DFT results

compound  symmetry  method  result
Na4CmO4  C2/m  r²SCAN  nearest neighbours (Cm–O) 2.13 Å; nearest neighbours (Na–O) 2.26 Å
Pt4Pd2La2P  I4/mmm  r²SCAN  nearest neighbours (Pt–P) 2.35 Å; nearest neighbours (Pd–P) 2.38 Å; nearest neighbours (La–Pt) 3.10 Å
UFeCsSe3  Cmcm  r²SCAN+rVV10  nearest neighbours (Fe–Se) 2.45 Å; nearest neighbours (U–Se) 2.84 Å; nearest neighbours (Cs–Se) 3.54 Å
Ca2La2Mg3  Cmmm  r²SCAN  nearest neighbours (Ca–Mg) 3.43 Å; nearest neighbours (La–Mg) 3.44 Å